Relaxed structures from a DFT study of these cases, among others:
- the reaction OH(surface) + HBr(g) → Br(surface) + H2O(g) on hydroxylated monoclinic HfO2(-111), with 2.3 terminal OH and 2.3 bridging OH per nm², after replacing 0.8 OH per nm² by Br
- the reaction OH(surface) + 1/2 Br2(g) → Br(surface) + 1/2 O2(g) + 1/2 H2(g) on hydroxylated monoclinic HfO2(-111), with 2.3 terminal OH and 2.3 bridging OH per nm², after replacing 0.8 OH per nm² by Br
- the reaction OH(surface) + HBr(g) → Br(surface) + H2O(g) on hydroxylated monoclinic HfO2(-111), with 2.3 terminal OH and 2.3 bridging OH per nm², after replacing 1.5 OH per nm² by Br
- the reaction OH(surface) + 1/2 Br2(g) → Br(surface) + 1/2 O2(g) + 1/2 H2(g) on hydroxylated monoclinic HfO2(-111), with 2.3 terminal OH and 2.3 bridging OH per nm², after replacing 1.5 OH per nm² by Br
- the reaction OH(surface) + HBr(g) → Br(surface) + H2O(g) on hydroxylated monoclinic HfO2(-111), with 2.3 terminal OH and 2.3 bridging OH per nm², after replacing 3.1 OH per nm² by Br
- the reaction OH(surface) + 1/2 Br2(g) → Br(surface) + 1/2 O2(g) + 1/2 H2(g) on hydroxylated monoclinic HfO2(-111), with 2.3 terminal OH and 2.3 bridging OH per nm², after replacing 3.1 OH per nm² by Br
- the reaction OH(surface) + HBr(g) → Br(surface) + H2O(g) on hydroxylated monoclinic HfO2(-111), with 2.3 terminal OH and 2.3 bridging OH per nm², after replacing 4.6 OH per nm² by Br
- the reaction OH(surface) + 1/2 Br2(g) → Br(surface) + 1/2 O2(g) + 1/2 H2(g) on hydroxylated monoclinic HfO2(-111), with 2.3 terminal OH and 2.3 bridging OH per nm², after replacing 4.6 OH per nm² by Br

They can include metastable forms and reference structures, such as a clean host or a free molecule. Learned potentials proposed many of the starting structures, and made any amorphous part.

The surface at one coverage (BrH11Hf36O77), relaxed in r2SCAN+rVV10 with the first 45 atoms held:
125
Lattice="11.8704 0 0 -4.9449 11.0328 0 0 0 31" pbc="T T F"
H 5.751 0.775 2.004
H 0.148 4.439 2
H 6.411 8.122 2.001
O 6.536 0.742 2.556
O 0.933 4.409 2.553
O 7.196 8.091 2.554
H 7.313 2.317 2.789
H 1.708 5.995 2.787
H -3.897 9.674 2.787
O 7.827 3.063 3.194
O 2.221 6.74 3.193
O -3.384 10.418 3.194
O 10.59 0.437 3.717
O 4.985 4.115 3.717
O -0.62 7.793 3.717
O 4.18 0.523 3.891
O -1.425 4.201 3.891
O 4.84 7.878 3.891
O 1.743 1.992 4.309
Hf 9.5 2.307 4.263
O 8.008 5.67 4.308
Hf 3.895 5.984 4.263
O 2.403 9.348 4.307
Hf -1.71 9.662 4.263
Hf 6.26 0.164 4.485
O 8.253 0.694 4.528
Hf 3.756 2.563 4.468
Hf 0.655 3.841 4.484
O 2.648 4.372 4.528
Hf -1.849 6.241 4.467
Hf 6.92 7.519 4.484
O -2.957 8.05 4.527
Hf 4.416 9.918 4.467
Hf 0.508 0.409 4.787
Hf 6.774 4.087 4.787
Hf 1.168 7.764 4.787
O 5.817 2.115 5.188
O 0.213 5.793 5.187
O 6.478 9.47 5.187
O -0.555 2.245 5.378
O 5.71 5.923 5.378
O 0.105 9.6 5.378
O 8.502 3.201 5.729
O 2.897 6.879 5.728
O -2.708 10.556 5.728
O 3.714 2.797 6.436
O -1.886 6.48 6.432
O 4.372 10.156 6.425
O 6.626 0.177 6.794
O 1.029 3.848 6.81
O 7.288 7.523 6.793
O 0.854 7.653 6.95
O 0.202 0.304 6.958
O 6.464 3.98 6.955
Hf 5.503 1.986 7.28
Hf -0.101 5.656 7.288
Hf 6.159 9.331 7.272
O 4.211 0.412 7.51
O -1.391 4.091 7.49
O 4.872 7.761 7.492
Hf -0.278 2.307 7.604
Hf 5.979 5.981 7.59
Hf 0.38 9.658 7.56
O 9.641 1.676 7.749
Hf 8.521 3.523 7.741
O 4.026 5.347 7.737
Hf 2.913 7.189 7.739
O -1.57 9.034 7.751
Hf -2.695 10.876 7.753
Hf 8.36 0.119 7.987
Hf 2.755 3.787 8.012
Hf -2.847 7.468 7.983
O 1.755 1.812 8.348
O 8.014 5.502 8.326
O 2.403 9.17 8.312
O -3.972 9.315 8.534
O 7.246 1.976 8.554
O 1.634 5.647 8.563
O 5.136 10.188 8.835
O 4.518 2.859 8.864
O -1.102 6.542 8.866
O -0.232 2.781 9.619
O 6.011 6.401 9.616
O 0.434 10.118 9.592
O 8.924 3.61 9.833
O 3.301 7.271 9.831
O -2.316 10.922 9.89
O 8.013 0.006 10.078
O 2.405 3.68 10.102
O -3.195 7.383 10.079
Hf 2.175 9.082 10.441
Hf 1.485 1.736 10.487
Hf 7.749 5.423 10.454
O 0.228 0.118 10.562
Hf 7.722 2.035 10.736
O 6.539 3.806 10.722
Hf 2.066 5.697 10.749
O 0.905 7.504 10.694
Hf -3.575 9.359 10.704
Hf 4.561 3.19 10.797
Hf -1.071 6.91 10.8
Hf 5.195 10.543 10.762
Hf -0.599 10.844 11.137
O 9.746 1.453 11.188
Hf -1.339 3.501 11.205
O 0.135 5.133 11.221
O 4.134 5.128 11.194
Hf 4.9 7.142 11.206
O 6.383 8.765 11.174
O 5.811 1.423 11.253
O -1.52 8.885 11.286
O 3.326 1.677 11.49
O -2.338 5.434 11.536
O 3.926 9.074 11.542
O 0.364 2.531 12.151
O 6.639 6.209 12.167
O 1.058 9.859 12.153
O 8.623 3.075 12.44
O 2.964 6.738 12.431
H 7.142 6.791 12.746
H 1.566 10.438 12.729
H 2.515 7.481 12.85
H 0.312 1.884 12.865
H 8.177 3.822 12.855
Br -3.203 10.435 13.218

The surface at one coverage (Br2H10Hf36O76), relaxed in r2SCAN+rVV10 with the first 45 atoms held:
124
Lattice="11.8704 0 0 -4.9449 11.0328 0 0 0 31" pbc="T T F"
H 5.751 0.775 2.004
H 0.148 4.439 2
H 6.411 8.122 2.001
O 6.536 0.742 2.556
O 0.933 4.409 2.553
O 7.196 8.091 2.554
H 7.313 2.317 2.789
H 1.708 5.995 2.787
H -3.897 9.674 2.787
O 7.827 3.063 3.194
O 2.221 6.74 3.193
O -3.384 10.418 3.194
O 10.59 0.437 3.717
O 4.985 4.115 3.717
O -0.62 7.793 3.717
O 4.18 0.523 3.891
O -1.425 4.201 3.891
O 4.84 7.878 3.891
O 1.743 1.992 4.309
Hf 9.5 2.307 4.263
O 8.008 5.67 4.308
Hf 3.895 5.984 4.263
O 2.403 9.348 4.307
Hf -1.71 9.662 4.263
Hf 6.26 0.164 4.485
O 8.253 0.694 4.528
Hf 3.756 2.563 4.468
Hf 0.655 3.841 4.484
O 2.648 4.372 4.528
Hf -1.849 6.241 4.467
Hf 6.92 7.519 4.484
O -2.957 8.05 4.527
Hf 4.416 9.918 4.467
Hf 0.508 0.409 4.787
Hf 6.774 4.087 4.787
Hf 1.168 7.764 4.787
O 5.817 2.115 5.188
O 0.213 5.793 5.187
O 6.478 9.47 5.187
O -0.555 2.245 5.378
O 5.71 5.923 5.378
O 0.105 9.6 5.378
O 8.502 3.201 5.729
O 2.897 6.879 5.728
O -2.708 10.556 5.728
O 3.711 2.798 6.428
O -1.887 6.477 6.434
O 4.376 10.158 6.424
O 6.623 0.171 6.786
O 1.024 3.851 6.801
O 7.292 7.52 6.799
O 0.856 7.655 6.949
O 0.199 0.302 6.953
O 6.47 3.983 6.957
Hf 5.498 1.982 7.273
Hf -0.101 5.662 7.288
Hf 6.159 9.33 7.28
O 4.21 0.409 7.507
O -1.393 4.093 7.503
O 4.873 7.763 7.486
Hf -0.272 2.304 7.577
Hf 5.986 5.982 7.603
Hf 0.378 9.656 7.563
O 4.033 5.35 7.747
Hf 2.916 7.195 7.739
O -1.574 9.031 7.747
O 9.647 1.681 7.76
Hf 8.52 3.527 7.751
Hf -2.695 10.871 7.751
Hf 8.363 0.116 7.972
Hf 2.754 3.791 8.001
Hf -2.848 7.464 7.994
O 1.753 1.81 8.337
O 8.025 5.495 8.346
O 2.406 9.176 8.312
O 7.245 1.965 8.53
O -3.974 9.315 8.539
O 1.64 5.653 8.557
O 4.492 2.845 8.839
O 5.136 10.202 8.842
O -1.087 6.555 8.867
O -0.208 2.808 9.594
O 6.033 6.448 9.617
O 0.428 10.103 9.594
O 3.312 7.286 9.83
O 8.91 3.585 9.888
O -2.324 10.92 9.887
O 8.019 0.025 10.066
O 2.412 3.682 10.091
O -3.192 7.38 10.088
Hf 2.172 9.09 10.446
Hf 1.511 1.726 10.48
Hf 7.75 5.419 10.488
O 0.214 0.142 10.556
O 6.509 3.799 10.573
Hf 7.669 2.013 10.697
Hf 2.099 5.709 10.745
O 0.921 7.508 10.712
Hf -3.589 9.356 10.714
Hf 4.548 3.197 10.767
Hf -1.06 6.917 10.803
Hf 5.182 10.588 10.772
Hf -1.25 3.524 11.14
O 6.364 8.799 11.149
Hf -0.614 10.841 11.142
O 5.772 1.415 11.177
O 0.178 5.134 11.207
O 4.139 5.135 11.184
Hf 4.916 7.173 11.203
O 9.698 1.523 11.266
O -1.52 8.88 11.281
O 3.322 1.683 11.486
O -2.285 5.402 11.485
O 3.922 9.11 11.539
O 0.388 2.537 12.132
O 6.634 6.23 12.142
O 1.06 9.884 12.148
O 3.003 6.757 12.43
H 1.56 10.445 12.751
H 0.327 1.905 12.859
H 6.629 5.64 12.905
H 2.558 7.493 12.864
Br 8.118 3.127 13.191
Br -3.154 10.49 13.181

The surface at one coverage (Br4H8Hf36O74), relaxed in r2SCAN+rVV10 with the first 45 atoms held:
122
Lattice="11.8704 0 0 -4.9449 11.0328 0 0 0 31" pbc="T T F"
H 5.751 0.775 2.004
H 0.148 4.439 2
H 6.411 8.122 2.001
O 6.536 0.742 2.556
O 0.933 4.409 2.553
O 7.196 8.091 2.554
H 7.313 2.317 2.789
H 1.708 5.995 2.787
H -3.897 9.674 2.787
O 7.827 3.063 3.194
O 2.221 6.74 3.193
O -3.384 10.418 3.194
O 10.59 0.437 3.717
O 4.985 4.115 3.717
O -0.62 7.793 3.717
O 4.18 0.523 3.891
O -1.425 4.201 3.891
O 4.84 7.878 3.891
O 1.743 1.992 4.309
Hf 9.5 2.307 4.263
O 8.008 5.67 4.308
Hf 3.895 5.984 4.263
O 2.403 9.348 4.307
Hf -1.71 9.662 4.263
Hf 6.26 0.164 4.485
O 8.253 0.694 4.528
Hf 3.756 2.563 4.468
Hf 0.655 3.841 4.484
O 2.648 4.372 4.528
Hf -1.849 6.241 4.467
Hf 6.92 7.519 4.484
O -2.957 8.05 4.527
Hf 4.416 9.918 4.467
Hf 0.508 0.409 4.787
Hf 6.774 4.087 4.787
Hf 1.168 7.764 4.787
O 5.817 2.115 5.188
O 0.213 5.793 5.187
O 6.478 9.47 5.187
O -0.555 2.245 5.378
O 5.71 5.923 5.378
O 0.105 9.6 5.378
O 8.502 3.201 5.729
O 2.897 6.879 5.728
O -2.708 10.556 5.728
O 3.707 2.783 6.424
O -1.888 6.479 6.429
O 4.371 10.15 6.425
O 6.622 0.159 6.799
O 1.019 3.851 6.791
O 7.288 7.52 6.794
O 0.196 0.301 6.949
O 6.466 3.98 6.952
O 0.862 7.662 6.953
Hf 5.502 1.979 7.276
Hf -0.107 5.662 7.282
Hf 6.159 9.333 7.278
O 4.218 0.405 7.536
O -1.394 4.092 7.504
O 4.872 7.763 7.5
Hf -0.276 2.304 7.576
Hf 5.992 5.979 7.586
Hf 0.381 9.655 7.603
Hf 8.52 3.522 7.749
O 4.034 5.354 7.74
Hf 2.918 7.189 7.739
Hf -2.696 10.877 7.745
O 9.644 1.677 7.751
O -1.569 9.036 7.756
Hf 8.367 0.114 7.981
Hf 2.752 3.789 7.979
Hf -2.848 7.465 7.99
O 1.746 1.816 8.325
O 8.027 5.49 8.332
O 2.416 9.163 8.338
O 7.247 1.963 8.528
O 1.638 5.65 8.54
O -3.967 9.32 8.529
O 4.486 2.864 8.822
O 5.146 10.209 8.839
O -1.092 6.559 8.855
O -0.224 2.793 9.595
O 6.058 6.465 9.598
O 0.447 10.087 9.664
O 8.901 3.578 9.884
O 3.294 7.263 9.876
O -2.328 10.95 9.878
O 8.017 0.012 10.071
O 2.396 3.688 10.061
O -3.196 7.372 10.072
O 0.216 0.14 10.543
Hf 1.484 1.738 10.477
Hf 7.769 5.406 10.482
Hf 2.203 9.058 10.454
O 6.502 3.806 10.567
Hf 7.652 2.002 10.702
Hf 4.536 3.228 10.748
Hf 2.062 5.673 10.71
O 0.917 7.498 10.673
Hf -3.57 9.358 10.698
Hf -1.065 6.925 10.792
Hf 5.191 10.593 10.773
O 5.729 1.431 11.083
Hf -1.274 3.521 11.148
O 4.119 5.176 11.148
Hf -0.669 10.906 11.149
O 0.152 5.117 11.153
Hf 4.994 7.186 11.164
O 6.406 8.796 11.152
O -1.535 8.884 11.236
O 9.691 1.515 11.252
O 3.296 1.738 11.482
O -2.285 5.409 11.479
O 3.981 9.069 11.475
O 0.374 2.548 12.127
O 6.655 6.22 12.127
H 0.357 1.964 12.895
H 6.646 5.665 12.915
Br 1.12 9.942 12.886
Br -3.094 10.537 13.135
Br 8.158 3.161 13.153
Br 2.811 6.693 13.173

The surface at one coverage (Br6H6Hf36O72), relaxed in r2SCAN+rVV10 with the first 45 atoms held:
120
Lattice="11.8704 0 0 -4.9449 11.0328 0 0 0 31" pbc="T T F"
H 5.751 0.775 2.004
H 0.148 4.439 2
H 6.411 8.122 2.001
O 6.536 0.742 2.556
O 0.933 4.409 2.553
O 7.196 8.091 2.554
H 7.313 2.317 2.789
H 1.708 5.995 2.787
H -3.897 9.674 2.787
O 7.827 3.063 3.194
O 2.221 6.74 3.193
O -3.384 10.418 3.194
O 10.59 0.437 3.717
O 4.985 4.115 3.717
O -0.62 7.793 3.717
O 4.18 0.523 3.891
O -1.425 4.201 3.891
O 4.84 7.878 3.891
O 1.743 1.992 4.309
Hf 9.5 2.307 4.263
O 8.008 5.67 4.308
Hf 3.895 5.984 4.263
O 2.403 9.348 4.307
Hf -1.71 9.662 4.263
Hf 6.26 0.164 4.485
O 8.253 0.694 4.528
Hf 3.756 2.563 4.468
Hf 0.655 3.841 4.484
O 2.648 4.372 4.528
Hf -1.849 6.241 4.467
Hf 6.92 7.519 4.484
O -2.957 8.05 4.527
Hf 4.416 9.918 4.467
Hf 0.508 0.409 4.787
Hf 6.774 4.087 4.787
Hf 1.168 7.764 4.787
O 5.817 2.115 5.188
O 0.213 5.793 5.187
O 6.478 9.47 5.187
O -0.555 2.245 5.378
O 5.71 5.923 5.378
O 0.105 9.6 5.378
O 8.502 3.201 5.729
O 2.897 6.879 5.728
O -2.708 10.556 5.728
O 3.707 2.782 6.427
O -1.898 6.46 6.426
O 4.367 10.137 6.426
O 6.621 0.162 6.798
O 1.016 3.839 6.799
O 7.282 7.517 6.799
O 0.198 0.305 6.951
O 6.464 3.982 6.951
O 0.858 7.66 6.951
Hf 5.5 1.979 7.279
Hf -0.106 5.657 7.278
Hf 6.16 9.334 7.279
O 4.218 0.406 7.538
O -1.387 4.084 7.538
O 4.879 7.762 7.538
Hf -0.277 2.301 7.604
Hf 5.988 5.979 7.604
Hf 0.383 9.656 7.604
O 9.64 1.678 7.737
Hf 8.517 3.512 7.738
O 4.035 5.355 7.736
Hf 2.912 7.19 7.738
O -1.57 9.033 7.737
Hf -2.693 10.867 7.738
Hf 8.364 0.113 7.983
Hf 2.758 3.791 7.983
Hf -2.847 7.468 7.983
O 1.756 1.806 8.327
O 8.021 5.484 8.327
O 2.416 9.161 8.327
O 7.246 1.967 8.525
O 1.641 5.644 8.525
O -3.965 9.322 8.525
O 4.501 2.879 8.833
O -1.104 6.556 8.833
O 5.161 10.234 8.833
O -0.214 2.732 9.656
O 6.052 6.411 9.655
O 0.447 10.088 9.656
O 8.879 3.588 9.87
O 3.274 7.265 9.87
O -2.331 10.943 9.87
O 2.393 3.674 10.061
O -3.212 7.351 10.061
O 3.053 11.029 10.061
Hf 1.519 1.704 10.45
Hf 7.784 5.381 10.45
Hf 2.179 9.059 10.45
O 0.242 0.13 10.631
O 6.508 3.808 10.632
O 0.902 7.486 10.632
Hf 7.647 1.985 10.71
Hf 2.042 5.663 10.71
Hf -3.563 9.341 10.71
Hf 4.538 3.232 10.767
Hf -1.067 6.909 10.767
Hf 5.199 10.587 10.767
O 5.727 1.42 11.085
O 9.706 1.504 11.136
O 0.122 5.098 11.085
O 4.1 5.182 11.138
O 6.387 8.775 11.084
O -1.504 8.859 11.137
Hf -1.332 3.538 11.164
Hf 4.933 7.216 11.164
Hf -0.672 10.893 11.164
O 3.303 1.722 11.477
O -2.302 5.399 11.477
O 3.963 9.077 11.477
Br 0.458 2.568 12.878
Br 6.723 6.245 12.878
Br 1.118 9.923 12.878
Br 8.295 2.997 13.139
Br 2.69 6.673 13.14
Br -2.915 10.351 13.14
